[rev-vdW-DF2//r2SCAN+rVV10] Mo native oxide, modeled as a-MoO3 with 4.1 OH/nm², reaction Mo(C6H6)2 → C12H11Mo* + H* (by C-H scission, and then H2O leaves to the gas, taking the surface's OH with it), A = 1.46 nm² per cell (remark: not checked against measurements; a structure isn't fully relaxed; one patch of a glass that a learned potential made; other bonds change too; the path was followed in a higher electronic state): reaction energy (from the separated reactants to the adsorbed products, with the surface annealed) = -1.29 eV, desorption energy of the gaseous product = 0.85 eV
[r2SCAN+rVV10] bare W(110) surface, reaction [C6H6N]* + HfCl4 → Cl* + [C6H6N]HfCl3* at a full inhibitor layer of aniline (bound by aniline → C6H6N* + ½ H2; 2.7 per nm²), A = 1.48 nm² per cell (remark: not checked against measurements): reaction energy (from the separated reactants to the adsorbed products) = -1.32 eV
[HSE06-D3(BJ)//r2SCAN+rVV10] amorphous HfO2 surface with an OH density of 6.7 nm⁻², reaction O-H* + Y(MeCp)3 → O-Y(MeCp)2* + MeCpH (Y(MeCp)3 = tris(methylcyclopentadienyl)yttrium) at a full inhibitor layer of aniline (bound by aniline + OH* → C6H6N* + H2O; 4.2 per nm²), less one molecule per cell,, A = 1.19 nm² per cell (remark: not checked against measurements; a surface atom is drawn up, over an unknown barrier; one patch of a glass that a learned potential made): reaction energy (from the separated reactants to the adsorbed products) = 1.20 eV
[rev-vdW-DF2//r2SCAN+rVV10] bare Mo(110) surface, reaction Ta(NtBu)(NMe2)3 → C10H26N4Ta* + H* (by C-H scission; Ta(NtBu)(NMe2)3 = (tert-butylimido)tris(dimethylamido)tantalum) at a full inhibitor layer of aniline (bound by aniline → C6H6N* + ½ H2; 2.6 per nm²), A = 1.54 nm² per cell (remark: not checked against measurements; other bonds change too): reaction energy (from the separated reactants to the adsorbed products) = -0.71 eV
[RPBE//r2SCAN+rVV10] bare TiN(100), reaction C2F3O2* + H2 → CF3COOH + H* at a full inhibitor layer of CF3COOH (bound by CF3COOH → C2O2F3* + ½ H2; 5.6 per nm²), 1.78 nm² cell (remark: r2SCAN+rVV10 missed its lab check on layers' densities and losses): reaction energy (from the separated reactants to the adsorbed products) = 1.89 eV, reaction energy (from the separated reactants to the separated products) = 1.14 eV, desorption energy of the gaseous product = -0.75 eV
[optB88-vdW//r2SCAN+rVV10] bare Cu(111), reaction [C5H4N]* + Ru(PhEt)(Et-chd) → [C5H4N]Ru(PhEt)* + Et-chd (Ru(PhEt)(Et-chd) = (1-ethyl-1,4-cyclohexadiene)(ethylbenzene)ruthenium) at a full inhibitor layer of pyridine (bound by pyridine → C5H4N* + ½ H2; 4.7 per nm²), less one molecule per cell,, 1.48 nm² cell (remark: not checked against measurements): reaction energy (from the separated reactants to the separated products) = 0.19 eV
[rev-vdW-DF2//r2SCAN+rVV10] hydroxylated monoclinic ZrO2(-111), with 4.5 bridging OH per nm², reaction [C2H5O]* + MoCl5 → Cl* + [C2H5O]MoCl4 at a full inhibitor layer of ethanol (bound by EtOH + OH* → C2H5O* + H2O; 4.5 per nm²), less one molecule per cell,, 1.33 nm² cell (remark: not checked against measurements): reaction energy (from the separated reactants to the separated products) = -0.75 eV
[optB88-vdW//r2SCAN+rVV10] a-TiO2/O-Mo(PhEt)(PhEt·H)* with 4.1 OH nm⁻², formed via O-H* + Mo(PhEt)2 → O-Mo(PhEt)(PhEt·H)*, reaction Mo(PhEt)(PhEt·H)* + H2 → MoH(PhEt)* + PhEt·H2, A = 1.46 nm² per cell (remark: not checked against measurements; one patch of a glass that a learned potential made; other bonds change too; the precursor's own reaction is doubtful): reaction energy (from the separated reactants to the adsorbed products) = 0.59 eV, reaction energy (from the separated reactants to the separated products) = 1.45 eV, desorption energy of the gaseous product = 0.86 eV